DFT-r2SCAN gives Mg6NiPt5 in Cmmm a shortest Mg–Pt bond length of 2.67 Å and a shortest Mg–Ni bond length of 2.70 Å.

DFT-r2SCAN gives CsMoO2(PO4) in Fddd an energy separation between the two highest valence bands of 0.00 eV.